When double perovskite Ba2TmNbO6 is calculated with DFT-r2SCAN, the average electronic dielectric constant is 4.44.
We ran DFT-r2SCAN on tetragonal potassium metaniobate and found that its average electronic dielectric constant is 5.07. As measured, KNbO3 (Amm2) has an electronic permittivity of 4.5 (single crystal, at 1060 nm, square of refractive index at 1.06 um).
When Cu2 Hg1 S2 Se2 Si1 in C2 is calculated with DFT-r2SCAN, the average electronic dielectric constant is 9.63.
When Na1 Sm1 Te2 in R-3m is calculated with DFT-r2SCAN, the average electronic dielectric constant is 6.80, the isotropic average of the static dielectric tensor is 14.9, the average polar optical phonon (POP) energy is 21 meV and the mean energy of the phonon modes ⟨E_ph⟩ is 13 meV.
We ran DFT-r2SCAN on cubic lead(II) zirconate and found that its average electronic dielectric constant is 6.18. Experiment gives PbZrO3 (Pbam) an electronic permittivity of 4.8.
We ran DFT-r2SCAN on Ag1 Bi1 Ca1 F6 in P42nm and found that its average electronic dielectric constant is 2.53.
We ran r2SCAN+rVV10 and r2SCAN on ordered Bi2Te1.5Se1.5 in R3m and found that its average electronic dielectric constant is 19.27.
We ran DFT-r2SCAN on Ga1 O12 P2 S1 Ta1 in Cc and found that its average electronic dielectric constant is 2.89.
We ran DFT-r2SCAN on Be1 Cu2 Se4 Sn1 in I-4 and found that its average electronic dielectric constant is 11.04.
When Ba1 Bi2 Ca1 Zn1 in Cmc21 is calculated with r2SCAN+rVV10 and r2SCAN, the average electronic dielectric constant is 13.97.
When ordered Ba0.5Sr1.5Sn in Pmc21 is calculated with DFT-r2SCAN, the average electronic dielectric constant is 13.92.
We ran DFT-r2SCAN on ordered Cd0.5Zn0.5O in P3m1 and found that its average electronic dielectric constant is 6.04.
We ran DFT-r2SCAN on wurtzite-stannite Cu2HgGeS4 and found that its average electronic dielectric constant is 9.74.
We ran DFT-r2SCAN on ErAgS2 in I41md and found that its average electronic dielectric constant is 6.88.
When B4 Bi1 O12 Sc3 in R32 is calculated with DFT-r2SCAN, the average electronic dielectric constant is 3.83.
We ran r2SCAN+rVV10 and r2SCAN on BeCdSn2As4 in I-42m and found that its average electronic dielectric constant is 13.70.
We ran DFT-r2SCAN on Ag1 As1 Se2 in R-3m and found that its average electronic dielectric constant is 28.18.
We ran DFT-r2SCAN on tetragonal praseodymium vanadate in I41/amd and found that its average electronic dielectric constant is 3.90, its isotropic average of the static dielectric tensor is 10.4, its average polar optical phonon (POP) energy is 60 meV and its mean energy of the phonon modes ⟨E_ph⟩ is 47 meV.
We ran DFT-r2SCAN on Bi1 Cu2 La1 O2 Te2 in P4mm and found that its average electronic dielectric constant is 13.69.
When half-Heusler ErPdSb is calculated with DFT-r2SCAN, the average electronic dielectric constant is 15.85.
We ran DFT-r2SCAN on Si(CN2)2 (silicon dicarbodiimide) in Pn-3m and found that its average electronic dielectric constant is 2.47.
We ran DFT-r2SCAN on Cu2HgSiSe4 in Pmn21 and found that its average electronic dielectric constant is 10.50.
We ran DFT-r2SCAN on O5 Sr3 Ti1 in I4/mcm and found that its average electronic dielectric constant is 3.68.
When ordered In0.5Ga0.25Al0.25Te in C2 is calculated with r2SCAN+rVV10 and r2SCAN, the average electronic dielectric constant is 14.93.